Calculated properties

DFT-r2SCAN gives an O vacancy with added N near the interface of monoclinic HfO2(001) on amorphous SiO2 (0.8 Å into the monoclinic HfO2 from interface 2) (remark: one site in one model; includes a wider rearrangement of the stack; the same calculation in HSE06 missed its lab check) an E(+3/+2) − E$_{v}$, m-HfO$_{2}$ of 0.95 eV and an E(+2/+1) − E$_{v}$, m-HfO$_{2}$ of 1.60 eV.